| crystal | space group | functional | remark | energy relative to the P1 structure [meV/atom] |
|---|---|---|---|---|
| SeO2 | No. 136 | RPA@r2SCAN | doubtful: it includes the strain energy of another functional's geometry | 532.0 |
| alpha-cristobalite SiO2 | No. 92 | BKS (force field) | - | -163.6 |